DFT results

MnFe3Co10 (Pm) was studied in r2SCAN meta-GGA, where its density of states within about 0.4 eV of the Fermi energy equals 0.727 states/eV per atom, its spin polarisation near the Fermi level equals -61.89 % and its largest on-site spin moment equals 3.432 μ_B.
A neutral P vacancy (site 3 of 3) in rhombohedral Al1 Ga3 N1 P3 (#160) (32-site supercell) was studied in r2SCAN meta-GGA, where its mean outward displacement of first-shell atoms from the defect site equals 0.035 Å and its largest displacement of a host atom equals 0.191 Å.
The (100) surface of In2Se5 (I4/m) (7.3 Å film) was studied in HSE06 hybrid DFT (remark: doubtful: it includes the strain energy of another functional's geometry), where its surface energy γ equals 0.09 J/m^2.
Within r2SCAN meta-GGA, tetragonal Ag1 Ba1 O6 Sb1 Sr1 (#82) is found to have a crystal density of 6.517 g/cm³, a nearest-neighbor distance averaged over all atoms of 2.136 Å, a unit-cell parameter a of 5.545 Å, a cell length c of 9.126 Å, a mean bond length at the Ba site for 8-fold coordination of 2.802 Å and a mean bond length at the Sr site for 8-fold coordination of 2.713 Å.
A neutral Si vacancy (site 2 of 4) in Ge5Si2 (Cm) (42-atom cell, Ge-rich) was studied in r2SCAN+rVV10 (remark: doubtful: it includes the strain energy of another functional's geometry), where its formation energy equals 3.01 eV.
Within DFT (PBEsol), orthorhombic B1 Fe1(001) surface (#62) (t_film = 7.9 Å) is found to have a nearest-neighbor distance averaged over all atoms of 1.905 Å, an extent of the slab's atomic coordinates along the surface normal of 6.919 Å and a minimum distance between any two atoms of 1.680 Å.
A neutral Ti-on-Mn antisite in AgMnTiS4 (Imma) (28-atom cell, from the pure elements) was studied in DFT (PBEsol), where its formation energy equals -2.29 eV.
Within MS0, rhombohedral Ba4 Ca1 Te5(11-20) surface (#166) (t_film = 7.2 Å) is found to have an electron affinity of 2.42 eV.